Calculated properties

[r2SCAN] Zr3N4 (Cmcm), no spin: density ρ = 6.38 g/cm³, E_coh = 6.95 eV atom⁻¹ [measured: Zr3N4 (phase not stated): density 5.9 g/cm³]
[r2SCAN] Ca3C3Se (No. 187): B_0 = 63 GPa
[r²SCAN+rVV10] Ga4Fe2Mg3Te12 (No. 121): formation energy per atom = -0.45 eV atom⁻¹
[r²SCAN+U] vanadium dioxyfluoride (VO2F) (No. 11), no spin: mean atomic volume = 12.5 Å^3/atom
[r2SCAN] strontium peroxide (SrO2) (No. 187), (11-22) surface plane: surface energy = 0.14 J/m^2
[r2SCAN] RuAuO3 (No. 12): computed E_g = 0.00 eV
[r²SCAN+rVV10] ErY3Cu4Ge4 (Pm) (remark: 4f moments left out): magnetization M = 0.00 Bohr magnetons per atom
[r2SCAN] RuTiBiO6 (No. 149): mean atomic volume = 12.7 Å^3/atom